Simulation summary

α-cristobalite SiO2(101) with 4.9 single silanols per nm², band of the O-H stretch of weakly hydrogen-bonded OH bonded to Si (4 modes per cell) at the reacting site before the step O-MoOCl3* + H2O → O-MoOCl2(OH)* + HCl (earlier: MoOCl4 binds at O-H and loses Cl as HCl), 1.6 nm² cell
functional: r²SCAN+rVV10
remark: such values missed their lab check in r2SCAN+rVV10
lower end of the band's harmonic frequency range: 3729 1/cm
highest harmonic frequency in the band: 3792 1/cm
harmonic vibrational wavenumber for light polarised along the surface normal: 3777 1/cm
band position (harmonic, electric vector parallel to the surface): 3746 1/cm